{"compound": "hydrogenated amorphous silicon carbonitride (SiCN:H) with 21% H (modelled as Si46N32C26H28)", "system": "reaction Si-N + HCl → Si-Cl + H-N of one molecule with one Si-N bond, at one 1.71 Å bond picked for a low transition state and as typical, with the attacked Si bonded to 1 H and 3 N, and the leaving N to 1 H and 2 Si at angles of 92° and 131° to the bond", "method": "PBE0-D3(BJ) on r2SCAN+rVV10 geometries", "remark": "barely checked against measurements; the glass is a bond-switching model; this glass's gap and easiest reactions may be those of defects; probably about 0.2 eV too low, to judge by coupled cluster on molecules; the highest of 2 saddles; the attacked bond doesn't fully break", "transition state energy ETS (referenced to the free gas and pristine glass) [eV]": -0.42, "activation energy relative to the molecule's lowest-energy state next to the bond [eV]": 0.18}
{"compound": "non-crystalline In–Ga–Zn oxide with [In]:[Ga]:[Zn] = 2:3:1", "system": "O atom (bonded to 1 In and 2 Ga; to 1 In, 1 Ga and 1 Zn without the defect; 3.20 Å from the defect) at interstitial H (charge +1; as a hydroxyl; nearest metals Ga at 2.5 Å, In at 2.6 Å, Zn at 2.7 Å, In at 2.8 Å and Ga at 2.8 Å)", "method": "r2SCAN meta-GGA", "remark": "not checked against measurements; a learned potential made the glass; without the cell's charged background, about 0.2 eV higher per unit of positive charge; with the core hole its sign may differ", "initial-state ΔBE(O 1s) vs. the O mean in the defect-free film [eV]": 0.03, "initial-state O 1s core-level binding energy shift relative to the same atom in the defect-free structure [eV]": 0.28}